Computed values

* PtSSe in P2$_{1}$/m, neutral sulfur vacancy (V$_\text{S}$), periodic cell with 24 atoms: PBE+D3(BJ) (remark: doubtful: the average over energy may be far from the value at the Fermi level itself, and can even change the other way) electronic DOS in a window of about ±0.4 eV centered on the Fermi energy 0.267 states/eV per atom
* ordered Mg$_{0.5}$Cd$_{0.25}$Zn$_{0.25}$Te in P3m1, indium-for-zinc substitution (In$_\text{Zn}$), 1 of 4 replaced: PBEsol unit-cell parameter a 4.544 angstrom, unit-cell edge length c 14.75 angstrom, ⟨d⟩ from the doped site to its 4 NNs 2.931 angstrom, per-atom volume change ΔV/V$_{0}$ 2.289 %
* (100)-oriented tetragonal HfH$_{2}$ surface, 3.5 Å thick: PBE+SOC electronic DOS in a window of about ±0.2 eV centered on the Fermi energy 0.527 states/eV per atom
* ordered Sn$_{0.5}$Ge$_{0.5}$S$_{0.5}$Te$_{0.5}$ in Cm: PBE average electron effective mass 0.23 m_0
* MgSnZn$_{4}$O$_{6}$ in Cm: HSE06 (remark: doubtful: it includes the strain energy of another functional's geometry) energy of mixing ΔE$_{mix}$ (reference states: MgZn$_{2}$O$_{3}$ and SnZn$_{2}$O$_{3}$, both in space group Cm) 33.19 meV atom⁻¹
* ordered Hf$_{0.5}$Ti$_{0.5}$Si$_{2}$ in F222: PBEsol unit-cell parameter a 4.902 angstrom, b-axis length 8.393 angstrom, unit-cell edge length c 8.703 angstrom, mass per unit volume 6.284 g/cm3, average nearest-neighbor distance ⟨d$_{NN}$⟩ 2.579 angstrom, shortest nearest-neighbor distance 2.564 angstrom
* InGaSe2 in P3m1, sheet, 2 layers: HSE06@PBE calculated direct band gap 1.716 eV
* (100)-oriented ZrO$_{2}$ surface in P4$_{2}$/nmc, 9.0 Å thick: PBEsol ionization potential (IP) 5.15 eV
* Ge3Si3N8 in P-6, neutral N vacancy (next to 1 Ge and 2 Si), 28-atom cell: PBEsol (remark: doubtful) net spin magnetic moment per cell 0.389 μ_B, maximum local spin moment 0.022 μ_B
* PdNi4 in R-3m: MEAM (force field) (remark: without LO-TO splitting) highest-frequency Γ mode without LO–TO splitting 293 cm⁻¹
* LiAgBiNbO$_{6}$ in R3: r²SCAN (remark: doubtful: it includes the strain energy of another functional's geometry) energy of mixing ΔE$_{mix}$ (reference states: Li$_{2}$BiNbO$_{6}$ and Ag$_{2}$BiNbO$_{6}$, both in space group R3) 6.902 meV atom⁻¹
* (11$\bar{2}$0)-oriented GaAlNAs surface in P3m1, 3.5 Å thick: PBE ionization potential (IP) 5.35 eV